[r2SCAN+rVV10] ferroelectric Pca2_1 Hf0.5Zr0.5O2(001) film sandwiched between Mo(110) electrodes under short-circuit conditions, 8 cation planes thick, ordered alloy, bcc Mo strained to fit the film, abrupt single-domain model, polarization counted from cubic fluorite, with Pt in place of the metal of the electrode's first plane at its top interface, polarized toward the top interface, planes counted from the interface that the polarization points away from (remark: not checked against measurements; an electrode reconstructed): plane-resolved DOS at E = EF in cation plane no. 7 = 0.0044 per eV per cation, plane-resolved DOS at E = EF in cation plane no. 8 = 0.098 per eV per cation
[r2SCAN molecular dynamics] bare monoclinic HfO2(-111) slab, one impact of a neutral 50 eV Xe atom, perpendicular impact on a slab at 0 K, lateral offsets of 0.80 Å from O lying 1.2 Å below the uppermost host atom and 1.59 Å from Hf lying 1.2 Å below it, depth negative above that atom (remark: one trajectory, not a mean): nearest-neighbor distance dNN of the projectile at 1.3 fs = 4.05 angstrom, nearest-neighbor distance dNN of the projectile at 8.9 fs = 3.54 angstrom, nearest-neighbor distance dNN of the projectile at 16.5 fs = 3.07 angstrom, nearest-neighbor distance dNN of the projectile at 24.1 fs = 2.69 angstrom, nearest-neighbor distance dNN of the projectile at 31.8 fs = 2.16 angstrom, nearest-neighbor distance dNN of the projectile at 40.4 fs = 1.94 angstrom